{"formula": "CaMgHg2Zn3S7", "sg": "No. 8", "xc": "vdW-DF2", "remark": "doubtful: it includes the strain energy of another functional's geometry", "mixing enthalpy with respect to Cm Mg2Hg2Zn3S7 and Cm Ca2Hg2Zn3S7 [meV atom⁻¹]": 4.872}
{"formula": "Y2Co3RhB4C2", "sg": "No. 21", "xc": "r²SCAN", "volume [Å³ per atom]": 11}
{"formula": "NbVP", "sg": "P31m", "xc": "HSE", "mean density of states in a window of roughly ±0.4 eV centred on EF [states/eV per atom]": 0.431}
{"formula": "Rh3Sn", "sg": "No. 194", "case": "neutral Rh on the Sn site, supercell of 24 atoms, under tin-rich conditions", "xc": "r²SCAN", "formation energy [eV]": 1.9}
{"formula": "TaMn2S6", "sg": "C2/m", "case": "neutral H interstitial, 27-atom cell", "xc": "HSE", "mean density of states in a window of roughly ±0.4 eV centred on EF [states/eV per atom]": 0.195, "spin polarisation in the vicinity of the Fermi level [%]": 46.97, "cell spin magnetic moment [μ_B]": 16.52, "largest on-site spin moment [μ_B]": 3.510}
{"formula": "FeRhCoGa", "sg": "F-43m", "xc": "GGA-PBEsol", "θD^el [K]": 383.8}
{"formula": "Ti2Rh", "sg": "No. 139", "case": "(001) surface, t_film = 19.4 Å", "xc": "vdW-DF-C09", "mean density of states in a window of roughly ±0.2 eV centred on EF [states/eV per atom]": 1.067}
{"formula": "MgLaPd4In2", "sg": "No. 166", "xc": "PET-OMAD-S (machine-learned potential)", "remark": "without LO-TO splitting", "ω_max(Γ) [cm⁻¹]": 306}
{"formula": "EuIrSn2", "sg": "No. 63", "case": "(001) surface, t_film = 7.5 Å", "xc": "r²SCAN", "mean density of states in a window of roughly ±0.2 eV centred on EF [states/eV per atom]": 0.840, "spin polarisation in the vicinity of the Fermi level [%]": 38.91, "largest on-site spin moment [μ_B]": 6.851}
{"formula": "Co2PdNi", "sg": "P-6m2", "case": "(11-20) surface, 7.7 Å film", "xc": "r²SCAN", "E_vac − EF [eV]": 4.3}
{"formula": "In2Po5", "sg": "No. 12", "case": "nanosheet, 1-layer-thick film", "xc": "PBEsol+D3(BJ)+SOC", "remark": "doubtful: it includes the strain energy of another functional's geometry", "formation energy [eV atom⁻¹]": 0.2}
{"formula": "Mo2S3Te", "sg": "C2/m", "xc": "r²SCAN+D3(BJ)-ATM", "volume [Å³ per atom]": 20}
{"formula": "In4GaP4As", "sg": "No. 44", "case": "(100) surface, t_film = 8.2 Å", "xc": "HSE", "calculated band gap Eg [eV]": 1.8}
{"formula": "Bi2Sb4SeTe8", "sg": "No. 8", "xc": "HLE16", "calculated direct gap Eg,dir [eV]": 0.685}
{"formula": "Ta2VFe3", "sg": "R-3m", "case": "neutral V-on-Fe antisite, 24-atom cell, from the pure elements", "xc": "r²SCAN", "remark": "doubtful", "formation energy [eV]": -0.1}
{"formula": "face-centered cubic Ru", "case": "substitutional Ni atom, 1 in every 27 substituted", "xc": "GGA-PBEsol", "mean density of states in a window of roughly ±0.4 eV centred on EF [states/eV per atom]": 1.021}
{"formula": "LaTi2Ga4", "sg": "No. 139", "case": "(100) surface, t_film = 10.3 Å", "xc": "GGA-PBEsol", "surface energy [J/m2]": 1.5}
{"formula": "Mo5Ag", "sg": "No. 12", "xc": "r²SCAN", "unit cell dimension a [Å]": 9.466, "lattice parameter b [Å]": 4.484, "lattice parameter c [Å]": 5.509}
{"formula": "Ca", "case": "film, in (0001) orientation,, approx. thickness 13 Å, Sr instead of the outermost Ca", "xc": "EV93", "mean density of states in a window of roughly ±0.2 eV centred on EF [states/eV per atom]": 1.427}
{"formula": "Mg2AgAlSe4", "sg": "I-42m", "case": "(100) surface, 14.9 Å film", "xc": "r²SCAN", "valence band maximum below the vacuum level [eV]": 6.1}
{"formula": "Nb5V", "sg": "No. 12", "case": "(100) surface, t_film = 4.8 Å", "xc": "r²SCAN", "surface energy [J/m2]": 2.2}
{"formula": "Nb5Ga2Sb", "sg": "No. 140", "case": "neutral missing Nb atom (11-fold site), 32-site supercell", "xc": "HSE", "mean density of states in a window of roughly ±0.4 eV centred on EF [states/eV per atom]": 0.364}
{"formula": "α-GaBr2", "sg": "No. 52", "case": "(001) surface, t_film = 5.0 Å", "xc": "GGA-PBEsol", "EA [eV]": 3.5}
{"formula": "Ni6SnSe2", "sg": "No. 107", "xc": "HSE", "calculated band gap Eg [eV]": 0.0}